{"formula": "MnFeCo₆", "sg": "Amm2, orthorhombic", "xc": "r2SCAN meta-GGA", "intermediate-to-maximum principal plasma frequency ratio": 1, "fraction of incident solar radiation absorbed by a flat surface [%]": 35, "visible light transmission (VLT) at 10 nm film thickness [%]": 21, "quasi-static Q_LSPR (−ε_1/ε_2) at 633 nm": 0.08, "reflectance at 633 nm [%]": 56, "difference in reflectivity between polarization directions at a wavelength of 633 nm [points]": 2}
{"formula": "NiGaSn", "sg": "F-43m", "xc": "r2SCAN meta-GGA", "intermediate-to-maximum principal plasma frequency ratio": 1, "fraction of incident solar radiation absorbed by a flat surface [%]": 34, "visible light transmission (VLT) at 200 nm film thickness [%]": 0.00, "quasi-static Q_LSPR (−ε_1/ε_2) at 555 nm": 0.00, "reflectance at 555 nm [%]": 56, "difference in reflectivity between polarization directions at a wavelength of 555 nm [points]": 0}